| compound | symmetry | functional | remark | result |
|---|---|---|---|---|
| Na8Si7O18 | R-3m | r2SCAN meta-GGA | - | in-plane (ab) electron effective mass 0.47 mₑ; me* along c 0.48 mₑ |
| FeTiTaO6 | P42nm | r2SCAN+U | - | average Bader volume of Fe 7.6 Å³; average Bader volume of Ti 6.8 Å³; average Bader volume of Ta 8.9 Å³; average Bader volume of O 12.5 Å³ |
| BaPtCuGa | R3m | r2SCAN meta-GGA | - | atomic volume 23 Å^3/atom |
| trimagnesium diantimonide (Mg3Sb2) | R-3c | r2SCAN+rVV10 | - | splitting of the top two valence bands 0.37 eV |
| CsRb(NO3)2 | C2/c | r2SCAN shifted to the HSE06 gap | - | long-wavelength refractive index 1.50; electronic part of the relative permittivity (εel) 2.26; RI at 589 nm 1.52; long-wavelength Δn 0.209; birefringence (λ = 589 nm) 0.224; Abbe number Vd 46 |
| KNa2ThF8 | I-4m2 | r2SCAN meta-GGA | - | Vzz at the K nucleus -0.81 ×10²¹ V/m²; electric field gradient asymmetry η at the potassium nucleus 0.00; magnitude of the K quadrupole coupling constant 1.18 MHz; highest K NQR frequency 0.591 MHz; Vzz at the Th nucleus -0.14 ×10²¹ V/m²; electric field gradient asymmetry η at the thorium nucleus 0.00 |
| MgHfNi2 | P4/mmm | r2SCAN meta-GGA | - | absorption cross section per particle volume (C_abs/V) for a small sphere immersed in water, 400 to 700 nm 19 μm²/μm³; absorption cross section per particle volume (C_abs/V) for a small sphere immersed in water, 700 to 1350 nm 8.3 μm²/μm³ |
| K3CePa3Se8 | R-3m | r2SCAN+rVV10 | - | magnetic polarization J 0.15 T; electron spin polarisation at εF 100 % |
| ordered Hf0.5Zr0.5Cu3 | Pmm2 | r2SCAN meta-GGA | - | interband ε2 at 3 eV 13; interband ε2 at 5 eV 11 |
| Cu3In3Ta2S8 | C2 | r2SCAN meta-GGA | - | mean net atomic charge of Cu from Bader analysis 0.48 e; mean net atomic charge of In from Bader analysis 0.72 e; mean net atomic charge of Ta from Bader analysis 1.96 e; mean net atomic charge of S from Bader analysis -0.94 e |
| Ba2AgNi3F12 | C2/m | r2SCAN+U | - | hole effective mass at 12° from the normal to the bc plane 3.4 mₑ; hole effective mass at 12° from the c axis 12 mₑ; b-axis hole effective mass 13 mₑ |
| NaHg2InS4 | I-42m | r2SCAN+rVV10 | - | calculated lowest direct energy gap with spin–orbit effects 0.96 eV |
| HfBi2 | I4/mcm | r2SCAN+rVV10 | - | calculated E_gap 0.0 eV |
| La2InSn8 | P4/mmm | r2SCAN meta-GGA | - | single-crystal elastic constant C11 75.5 GPa; single-crystal elastic constant C12 42.8 GPa; single-crystal elastic constant C13 34.2 GPa; single-crystal elastic constant C33 67.9 GPa; single-crystal elastic constant C44 10.9 GPa; single-crystal elastic constant C66 36.0 GPa |
| NpZr2F11 | Ibam | r2SCAN+U | - | Np 6d electron count per atom (filled states) 0.9; band center ε_6d − E_VBM of occupied Np states -6.67 eV; Np 5f electron count per atom (filled states) 4.1; band center ε_5f − E_VBM of occupied Np states -0.14 eV; Zr 4d electron count per atom (filled states) 1.4; band center ε_4d − E_VBM of occupied Zr states -7.26 eV |
| Hg3CrSe2F6 | P-3m1 | HSE06 hybrid DFT | - | max abs(m) in Cr atomic spheres 1.64 μB |
| ordered K1.5Na0.5TcO4 | C2/m | HSE06 hybrid DFT | - | max abs(m) in Tc atomic spheres 0.42 μB |
| Mg3Pd4In | I4/mmm | r2SCAN meta-GGA | - | unscreened intraband plasma energy 7.38 eV; unscreened plasma energy (minimum over polarisation directions) 7.30 eV; −Re(ε)/Im(ε) at a wavelength of 633 nm 1.5; absorptance averaged over the solar spectrum in the opaque limit 24 %; fraction of daylight transmitted by a 10-nm-thick film 51 %; mean imaginary part of the interband dielectric function from 800 to 2500 nm 9.0 |
| La2Ir3AgSb4 | P-4m2 | r2SCAN meta-GGA | - | interband ε2 at 3 eV 11; interband ε2 at 5 eV 8.1 |
| Cs2KUCl6 | Fm-3m | r2SCAN+U | - | average Bader volume of Cs 45.1 Å³; average Bader volume of K 19.5 Å³; average Bader volume of U 21.2 Å³; average Bader volume of Cl 39.1 Å³ |
| Y6Mg23S | Fm-3m | r2SCAN meta-GGA | - | E_form -0.2 eV per atom |
| Na3MnH7 | Fmm2 | r2SCAN shifted to the HSE06 gap | - | long-wavelength refractive index 1.76; electronic part of the relative permittivity (εel) 3.11; RI at 589 nm 1.80; long-wavelength Δn 0.052; birefringence (λ = 589 nm) 0.053; direct absorption edge (α = 1 μm⁻¹) 3.87 eV |
| NiFe2(PO4)2 | P2_1 | HSE06 hybrid DFT | - | calculated E_gap 3.4 eV |
| Tl4Tb3TmS8 | R-3m | HSE06 hybrid DFT | 4f levels left out | calculated E_gap 2.0 eV |